c-Si, substitutional Au dopant adjacent to a C interstitial, charge 0, spin 3/2, about Cs symmetry, nucleus: Si with 4 Si at 2.34 to 2.36 Å, 3.2 Å from the atom with the most spin, mean of 2 alike / PBEsol on HSE06 geometries (remark: a state with opposed spins is lower; the ground state is unsure; not a gapped ground state in this method) / net spin on the atom (in its Voronoi cell): 0.038 electrons
monoclinic HfO$_2$, F atom occupying an O lattice site adjacent to a N atom occupying an O lattice site, charge +1, spin 1/2, on the O site with 3 Hf at a mean 2.08 Å and the O site with 3 Hf at a mean 2.08 Å, about C1 symmetry, nucleus: Hf with 6 O at 2.03 to 2.24 Å and 1 N at 2.18 Å, 2.18 Å from the atom with the most spin / HSE06 hybrid DFT (remark: this charge is never the stable one) / net spin on the atom (in its Voronoi cell): -0.007 electrons / net s spin on the atom (in its PAW sphere): -0.001 electrons / net p spin on the atom (in its PAW sphere): -0.001 electrons / net d spin on the atom (in its PAW sphere): -0.010 electrons
4H-SiC (P63mc), vacancy of C next to interstitial H, 4H polytype, charge 0, spin 1/2, on the quasi-cubic site of C, about Cs symmetry, nucleus: Si with 4 C at 1.88 to 1.90 Å, 3.14 Å from the atom with the most spin / PBEsol on HSE06 geometries / net spin on the atom (in its Voronoi cell): 0.007 electrons
β-Si$_3$N$_4$, S atom occupying a N lattice site, charge -2, spin 1/2, on the N site with 3 Si at a mean 1.74 Å, about C1 symmetry, nucleus: Si with 3 N at 1.77 to 1.85 Å and 1 Si at 2.44 Å, 3.03 Å from the atom with the most spin / PBEsol on HSE06 geometries (remark: this charge is never the stable one) / net spin on the atom (in its Voronoi cell): 0.091 electrons
α-quartz SiO$_2$, C atom occupying an O lattice site adjacent to a Ga atom occupying a Si lattice site, charge -1, spin 1, about C1 symmetry, nucleus: Si with 3 O at 1.62 to 1.63 Å and 1 C at 1.77 Å, 1.77 Å from the atom with the most spin / HSE06 hybrid DFT / net spin on the atom (in its Voronoi cell): 0.072 electrons / net s spin on the atom (in its PAW sphere): -0.004 electrons / net p spin on the atom (in its PAW sphere): 0.003 electrons / net d spin on the atom (in its PAW sphere): 0.025 electrons
InGaZnO$_4$ (P2/m), F atom occupying an O lattice site adjacent to a F interstitial, Ga and Zn ordered in rows, charge +1, spin 1/2, on the O site with 2 Ga and 2 Zn at a mean 1.99 Å, about C1 symmetry, nucleus: F with 1 Ga at 1.91 Å and 2 Zn at 1.95 to 2.07 Å, part of the defect, 2.33 Å from the atom with the most spin / r2SCAN on HSE06 geometries / net spin on the atom (in its Voronoi cell): 0.019 electrons
hafnon (HfSiO$_4$), oxygen divacancy, charge -3, spin 1/2, about C1 symmetry, nucleus: O with 1 Si at 1.62 Å and 2 Hf at 2.17 to 2.36 Å, 3.7 Å from the atom with the most spin / r2SCAN on HSE06 geometries / net spin on the atom (in its Voronoi cell): 0.029 electrons
Si2N2O (Cmc21), Sn on Si's site, charge -1, spin 1/2, about C1 symmetry, nucleus: Si with 1 O at 1.62 Å and 3 N at 1.72 to 1.75 Å, 3.02 Å from the atom with the most spin / PBEsol on HSE06 geometries (remark: this charge is never the stable one) / net spin on the atom (in its Voronoi cell): 0.008 electrons
beta-Ga$_2$O$_3$ (C2/m), Ni atom occupying a Ga lattice site, charge -1, spin 1, on the Ga site with 6 O at a mean 2.00 Å, about Cs symmetry, nucleus: Ni with 6 O at 2.01 to 2.14 Å, part of the defect and with the most spin / DD-PBE0 on HSE06 geometries / net spin on the atom (in its Voronoi cell): 1.752 electrons